GaNiPtRh (space group F$\bar{4}$3m) was studied in DFT (PBEsol) (remark: without LO-TO splitting), where its highest zone-center phonon equals 216 cm⁻¹.
Within MS2, BaLi$_2$SSe$_2$SiTe (space group Cm) (remark: doubtful: it includes the strain energy of another functional's geometry) is found to have a formation energy of -1.26 eV per atom.
Within DFT-LDA, AsIn$_2$P (space group P$\bar{3}$m1) (P-3m1 order with 12% unlike pairs) is found to have a density of states within about 0.4 eV of the Fermi level of 0.418 states/eV per atom.
Within DFT (PBEsol), AuBi$_2$CuTe$_6$ (space group Cm) (+2.4% uniaxial strain along [001]) is found to have an energy relative to the unstrained cell of 2.325 meV/atom and a uniaxial stress, positive in tension of 0.956 GPa.
Ge$_2$MoV$_2$ (space group P4/mbm) was studied in DFT (PBEsol), where its density of states within about 0.2 eV of the Fermi level equals 0.944 states/eV per atom.
Hg$_2$MgS$_2$Se$_4$Zn$_3$ (space group Cm) was studied in PBEsol+D3(BJ), where its hole mass (harmonic mean over directions) equals 0.170 m_e.
BeCaHSb (space group P3m1) was studied in TASK, where its electron effective mass equals 0.45 electron masses.
Mo$_2$RuTi$_2$ (space group I4/mmm) was studied in TPSS, where its density of states within about 0.2 eV of the Fermi level equals 0.495 states/eV per atom.
MoIrCuAl5 (space group P3m1) was studied in TM, where its volume equals 15.0 Å³ per atom.
O$_3$SnZr (space group Amm2) (+0.5% biaxial strain in the (010) plane) was studied in DFT (PBEsol), where its hole mass (harmonic mean over directions) equals 0.550 m_e, its energy relative to the unstrained cell equals 0.280 meV/atom and its mean in-plane stress, positive in tension equals 0.879 GPa.
Within DFT (PBEsol), AsPdYb (space group P$\bar{6}$2m) (at 4 GPa) (remark: doubtful: the pseudopotential, basis or grid may have caused an error) is found to have a density of states within about 0.2 eV of the Fermi level of 0.474 states/eV per atom.
Within B3LYP, LiLaNiSi (space group F-43m) is found to have a volume of 17.8 Å³ per atom.
Within DFT (PBEsol), AgRhSnZr (space group F$\bar{4}$3m) is found to have a volume of 17.7 Å³ per atom.
Within DFT (PBEsol), MgMn3SeTe3 (space group Amm2) (remark: not the ground state; doubtful: the gap is so narrow that the bands may be crossed or inverted) is found to have a calculated band gap of 0.05 eV.
Within SevenNet-0 (machine-learned potential), LiSb3O8 (space group C2/m) is found to have a lowest optical phonon at the zone centre (negative if imaginary) of 31.09 cm⁻¹.
Within r2SCAN meta-GGA, Hf$_{11}$Ru (space group Immm) (-2.4% biaxial strain in the (010) plane) is found to have a longest distance from Ru to its first shell of neighbours of 2.867 Å and a strain normal to the (010) plane of 3.501 %.